Task: estimate the DFT (r2SCAN) result for Cs4KReO6 (C2/m).
Answer: formation energy -1.77 eV per atom